BaSrMnWO6 (space group F-43m), at 16 gigapascals
functional: PBE+U
remark: doubtful: the k-mesh, or the interpolation on it, may be too coarse
magnetic moment per atom: 0.38 μB per atom

Ru2CoNiSi8 (space group R3m)
functional: DFT-r2SCAN
mean atomic volume: 13.7 A^3/atom

Fe2PtPd (space group Pmmm)
functional: RPBE
density of states within about 0.2 eV of the Fermi energy: 0.722 states/eV per atom
average electron speed at the Fermi level: 4.134 10⁵ m/s
spin polarization near EF: -56.25 %
highest spin moment of any atom: 3.053 Bohr magnetons

rutile GeO2 (space group P42/mnm), -0.75% uniaxial strain along [001]
functional: DFT-PBEsol
strain-induced change in total energy: 0.743 meV/atom
longitudinal stress in uniaxial tension (+) or compression (−): -3.181 GPa

TiCo2Pd (space group P4mm)
functional: DFT-PBE
formation energy from the elements: -0.17 eV atom⁻¹

CoNiCu2 (space group Pmm2), under uniaxial strain of -1% in the [100] direction
functional: DFT-PBE
longest Cu bond length in the first coordination shell: 2.636 angstrom

HfSnSi2O8 (space group I-4)
functional: SevenNet-0 (machine-learned potential)
compression modulus: 211 GPa

CuGaSSe (space group Pmm2), under biaxial strain of -1% in the (001) plane
functional: DFT-PBE
strain-induced change in total energy: 1.197 meV/atom
⟨σ∥⟩ (tension positive): -0.880 GPa

NiAs-type NiBi (space group P63/mmc)
functional: DFT-PBEsol
density of states within about 0.2 eV of the Fermi energy: 0.636 states/eV per atom
average electron speed at the Fermi level: 6.206 10⁵ m/s
unscreened plasma energy averaged over polarisation directions: 6.492 eV
ab-plane unscreened plasma frequency: 6.798 eV
ħω_p,c: 5.832 eV
direction-averaged ρλ: 8.726 10⁻¹⁶ Ω m²

Pd5CoGeSi2 (space group Amm2)
functional: PET-OMat-S (machine-learned potential)
remark: without LO-TO splitting
top zone-centre optical mode: 369 1/cm

C15 TaV2 (space group Fd-3m), under uniaxial strain of +0.8% in the [111] direction
functional: DFT-PBEsol
density of states within about 0.2 eV of the Fermi energy: 1.290 states/eV per atom
strain-induced change in total energy: 0.194 meV/atom
longitudinal stress in uniaxial tension (+) or compression (−): 0.752 GPa

GeSi7C8 (space group Pm), on the lattice of SnSi7C8
functional: TPSS
computed band gap: 1.93 eV